Simulation summary

A Cl dopant on a Se site (site 3 of 7) in ordered In0.25Ga0.75Se0.875S0.125 in P3m1, No. 156 (1 in every 21 substituted) was studied in LDA (remark: doubtful), where its total magnetic moment per cell equals 0.005 Bohr magnetons and its maximum spin magnetic moment on a single atom equals 0.000 Bohr magnetons. Ga2MgSe3Te in C2, No. 5 was studied in vdW-DF-cx (remark: doubtful: it includes the strain energy of another functional's geometry), where its formation energy equals -0.7 eV atom⁻¹. The (001) surface of MgS2 in Pa-3 (12.1 Å film) was studied in mTASK, where its electron affinity equals 2.1 eV. Within HSE06, P substituting for S (6-fold site) in Nb3S4 in P63/m (1 in 16) is found to have a near-Fermi-level density of states (DOS, window half-width ≈ 0.4 eV) of 0.273 states/eV per atom. Ni3Pd3Co in R3m, No. 160 was studied in EAM (force field) (remark: without LO-TO splitting), where its highest-frequency Γ mode without LO–TO splitting equals 286 cm^-1. Within MS-PBEl, a vanadium dopant on a Mo site in Mo2TlNdO8 in P4/nnc, No. 126 (1 in every 4 substituted) (remark: doubtful: it includes the strain energy of another functional's geometry) is found to have an energy of substitution of 0.7 eV. Within vdW-DF3-opt1, a (110)-oriented V3AsN surface in Cmcm, No. 63 (thickness t = 11.7 Å) (remark: doubtful: the cells may differ in a second way, such as a distortion that only some of them made, so their differences needn't come from the stated change) is found to have a near-Fermi-level density of states (DOS, window half-width ≈ 0.2 eV) of 0.757 states/eV per atom. Mg3Pt2PdGa3 in P-62m was studied in PBEsol, where its formation energy equals -0.7 eV atom⁻¹.